Simulation summary

At the GGA-PBEsol level, Li2BeSi (Imm2) shows a G_VRH of 63.33 GPa, an E_VRH of 144.0 GPa, a Poisson's ratio from the Hill-averaged bulk and shear moduli of 0.137, a polycrystalline longitudinal sound velocity of 9.156 km s⁻¹, a shear sound speed (polycrystalline) of 5.937 km s⁻¹ and a Debye characteristic temperature from elastic data of 852.2 K. According to rigid-ion Morse (force field), BaSr5Ti4O14 (Cmmm) has a G_VRH of 65.39 GPa, an E_VRH of 168.6 GPa, a frequency of the highest optical mode at Γ in the computed cell of 820.4 cm^-1, a mixing enthalpy with respect to I4/mmm Sr3Ti2O7 and I4/mmm Ba3Ti2O7 of 2.200 meV per atom, a Poisson's ratio from the Hill-averaged bulk and shear moduli of 0.289 and a polycrystalline longitudinal sound velocity of 6.545 km s⁻¹. According to MACE-MPA-0 (machine-learned potential), Ni2PtFe (I-4m2) has a G_VRH of 95.55 GPa, an E_VRH of 249.2 GPa, a stiffness matrix element C11 of 300.7 GPa, a stiffness matrix element C12 of 174.3 GPa, a stiffness matrix element C13 of 170.3 GPa and a stiffness matrix element C33 of 279.6 GPa. According to MACE-MPA-0 (machine-learned potential), MgTiTa (P4/nmm) has a G_VRH of 27.92 GPa, an E_VRH of 74.23 GPa, a stiffness matrix element C11 of 96.60 GPa, a stiffness matrix element C12 of 65.80 GPa, a stiffness matrix element C13 of 65.02 GPa and a stiffness matrix element C33 of 75.90 GPa. According to GFN1-xTB (tight binding), Pb3SnSe4 (C2/m) has a G_VRH of 16.43 GPa, an E_VRH of 41.84 GPa and a Poisson's ratio from the Hill-averaged bulk and shear moduli of 0.274. According to r²SCAN, Ta2Ru (Fmmm) has a G_VRH of 79.37 GPa, an E_VRH of 215.4 GPa, a Poisson's ratio from the Hill-averaged bulk and shear moduli of 0.357, a polycrystalline longitudinal sound velocity of 4.789 km s⁻¹, a shear sound speed (polycrystalline) of 2.258 km s⁻¹ and a Debye characteristic temperature from elastic data of 297.4 K. According to PET-OMat-S (machine-learned potential), Hf3TiAs4 (P3m1) has a G_VRH of 66.28 GPa, an E_VRH of 168.7 GPa, a stiffness matrix element C11 of 178.7 GPa, a stiffness matrix element C12 of 78.96 GPa, a stiffness matrix element C13 of 101.2 GPa and a stiffness matrix element C33 of 198.8 GPa. At the PET-OMAD-S+D3(BJ) (machine-learned potential) level, In4P3As (I212121) shows a G_VRH of 29.61 GPa, an E_VRH of 77.26 GPa, a Poisson's ratio from the Hill-averaged bulk and shear moduli of 0.305 and a hardness (Vickers, empirical estimate) of 4.471 GPa. According to MACE-MPA-0 (machine-learned potential), In2AgPSe2 (I-4m2) has a G_VRH of 14.31 GPa, an E_VRH of 38.93 GPa, a stiffness matrix element C11 of 72.55 GPa, a stiffness matrix element C12 of 26.00 GPa, a stiffness matrix element C13 of 40.21 GPa and a stiffness matrix element C33 of 58.85 GPa. According to MACE-MPA-0 (machine-learned potential), NiZr3Si3 (C2/m) has a G_VRH of 94.55 GPa, an E_VRH of 234.2 GPa and a Poisson's ratio from the Hill-averaged bulk and shear moduli of 0.239. At the MACE-MPA-0+D3(BJ) (machine-learned potential) level, ordered Hf0.6Zr0.4S0.4Se1.6 (Cm) shows a G_VRH of 26.24 GPa, an E_VRH of 63.07 GPa and a Poisson's ratio from the Hill-averaged bulk and shear moduli of 0.202. At the PET-OMat-S (machine-learned potential) level, In6PtSr2 (P-3m1) shows a G_VRH of 13.56 GPa, an E_VRH of 36.92 GPa, a stiffness matrix element C11 of 66.25 GPa, a stiffness matrix element C12 of 25.01 GPa, a stiffness matrix element C13 of 40.24 GPa and a stiffness matrix element C33 of 56.06 GPa. According to PET-OMAD-S (machine-learned potential), GaAl3As3Bi (R3m) has a G_VRH of 30.10 GPa, an E_VRH of 76.86 GPa, a stiffness matrix element C11 of 104.0 GPa, a stiffness matrix element C12 of 37.84 GPa, a stiffness matrix element C13 of 31.69 GPa and a stiffness matrix element C33 of 106.0 GPa. According to r²SCAN, B1 CaPo has a G_VRH of 22.97 GPa, an E_VRH of 56.69 GPa, a stiffness matrix element C11 of 79.88 GPa, a stiffness matrix element C12 of 13.36 GPa, a stiffness matrix element C44 of 17.86 GPa and a Poisson's ratio from the Hill-averaged bulk and shear moduli of 0.234. At the PET-OMAD-S+D3(BJ) (machine-learned potential) level, In5Ga3TeSe7 (Pm) shows a G_VRH of 17.35 GPa, an E_VRH of 44.61 GPa and a Poisson's ratio from the Hill-averaged bulk and shear moduli of 0.286. According to r²SCAN, MgS (F-43m) has a G_VRH of 21.51 GPa, an E_VRH of 57.74 GPa, a stiffness matrix element C11 of 76.40 GPa, a stiffness matrix element C12 of 53.27 GPa, a stiffness matrix element C44 of 32.54 GPa and a Poisson's ratio from the Hill-averaged bulk and shear moduli of 0.342.